Computed values

* CH3CH(CH3)OH/Mo(110) with 2.3 acac nm⁻² preadsorbed, 1.75 nm² cell, acac: acetylacetonate: RPBE//rev-vdW-DF2 (remark: the same calculation in rev-vdW-DF2 missed its lab check on clean surfaces; the layer has a lower arrangement that the search missed; the clean surface's cell may differ in width) change in adsorption energy from the clean surface (positive if weaker) 0.97 eV
* CHOH(ads) on Ru(10-15) at a preadsorbed DMBD coverage of 1.2 nm⁻², 1.69 nm² cell, dmbd: 2,3-dimethylbutadiene: r2SCAN+rVV10//rev-vdW-DF2 (remark: the same calculation in rev-vdW-DF2 missed its lab check on clean surfaces; the clean surface's cell may differ in width) change in adsorption energy from the clean surface (positive if weaker) -0.11 eV
* Ir(hfac)(CO)2 adsorbed on Ir(211) precovered with 5.5 H per nm², 1.82 nm² cell, hfac: hexafluoroacetylacetonate: rev-vdW-DF2 (remark: this method missed its lab check on clean surfaces; an adsorbed state may be short-lived) change in adsorption energy from the clean surface (positive if weaker) 1.31 eV